First-principles data

Formula & Case & Method & Remark & Result \\
\hline
antiparallel bilayer of H-WTe2 on ZrS2 sliding from AbC AcA to AbC BaB stacking & sites lettered from the bottom, anions in capitals, strained to a common lattice & r2SCAN+rVV10 & not checked against measurements; rough, as the gap is nearly or fully closed & peak interlayer shear stress (out of AbC AcA stacking) 523 MPa \\
bilayer of ZrSSe (S-Zr-Se from the bottom) sliding from AbC AbC to AbC BcA stacking & sites lettered from the bottom, anions in capitals & DFT-LDA & not checked against measurements & τ$_{max}$ for interlayer sliding out of AbC AbC stacking 641 MPa \\